{"compound": "Zn2SiO4 phase II", "system": "under uniaxial strain of -2% in the [001] direction", "method": "PBEsol", "average transverse strain [%]": 0.802}